Calculated properties

According to HSE06, Y_Sr in Sr3Ni4Cu4 (space group I-42m) (1 in 9) has an energy of substitution of -0.62 eV.